First-principles data

compound & space group & case & functional & surface energy per unit area [J/m²] \\
\hline
(210)-oriented Fe$_6$NiGaN$_2$ surface & Fm$\bar{3}$m, #225 & - & DFT (r2SCAN) & 1.62 \\
(22$\bar{1}$)-oriented LuY$_{15}$Mo$_{16}$O$_{48}$ surface & Cm, #8 & - & r²SCAN+U & 1.62 \\
(20$\bar{2}$1)-oriented Hf$_2$Ni$_3$Si surface & P6$_3$/mmc, #194 & ISPIN = 1 & DFT (r2SCAN) & 2.31 \\
(001)-oriented Sc$_2$ZrAg surface & P4/mmm, #123 & - & DFT (r2SCAN) & 1.20 \\
MnFeSi2 & P21 & (101) surface & DFT (r2SCAN) & 1.93 \\
(0001)-oriented HfTi$_3$ surface & P6/mmm, #191 & - & r²SCAN+rVV10 & 2.49 \\
(110)-oriented BaAg$_3$Zn$_2$ surface & Cmcm, #63 & - & r²SCAN+rVV10 & 0.86 \\
(110)-oriented Pt$_3$Al surface & Pm$\bar{3}$m, #221 & - & DFT (r2SCAN) & 1.98 \\
(101)-oriented Zr$_2$TiN$_2$ surface & C2/m, #12 & - & r²SCAN+rVV10 & 2.17 \\
FeO (iron monoxide) & C2/c, #15 & (111) face & r²SCAN+U+rVV10 & 1.11 \\
(101)-oriented Dy$_3$Sc$_2$S$_7$ surface & C2/m, #12 & - & DFT (r2SCAN) & 0.69 \\
(001)-oriented YAl$_7$N$_8$ surface & Cm, #8 & - & DFT (r2SCAN) & 1.66 \\
V5Si4 & P41212 & (210) surface & DFT (PBEsol) & 2.20 \\
(102)-oriented Nb$_{36}$CrSi$_{23}$ surface & Pmm2, #25 & ISPIN = 1 & DFT (PBEsol) & 2.55 \\
(001)-oriented WIr$_2$ surface & Cmcm, #63 & - & DFT (r2SCAN) & 2.94 \\
(001)-oriented Ca$_2$Pd$_2$Ag surface & Immm, #71 & - & DFT (r2SCAN) & 0.90 \\
(001)-oriented Y$_2$IrAl$_8$ surface & P4/mmm, #123 & - & DFT (r2SCAN) & 1.27 \\
(210)-oriented CuInAl$_4$S$_8$ surface & F$\bar{4}$3m, #216 & - & DFT (r2SCAN) & 0.56 \\
(101)-oriented TiNbOs surface & Cmcm, #63 & - & DFT (r2SCAN) & 2.96 \\
kesterite Ag2ZnGeS4 & I-4 & (101) surface & r²SCAN+rVV10 & 0.56 \\
Mn3Ni12Sb & P4/mmm & (001) surface & DFT (r2SCAN) & 1.59 \\
(100)-oriented Rb$_2$HgF$_4$ surface & I4/mmm, #139 & - & DFT (r2SCAN) & 0.25 \\
Ag2ZnSnTeS3 & Cm, No. 8 & (0 1 0) surface plane & r²SCAN+rVV10 & 0.55 \\
(0001)-oriented Ti$_5$Al$_2$C$_3$ surface & R$\bar{3}$m, #166 & - & DFT (r2SCAN) & 2.10 \\